First-principles data

As₅B₆Sb (space group Cm, #8), (001) plane strained biaxially by -2%; GLLB-SC; hole mass (harmonic mean over directions): 0.237 m_e